When the boron–boron complex (B$_{N}$–B$_{N}$) in h-boron nitride in #194 (at the measured lattice, charge -1, spin 1/2, about Cs symmetry, nucleus: B with 3 N at 1.45 to 1.47 Å, 3.1 Å from the atom with the most spin, mean of 2 alike) is calculated with HSE, the quadrupole coupling eQVzz/h of ¹¹B is 3.63 MHz, the field-gradient asymmetry η is 0.10, the net spin on the atom (in its Voronoi cell) is 0.013 electrons and the net p spin on the atom (in its PAW sphere) is 0.009 electrons.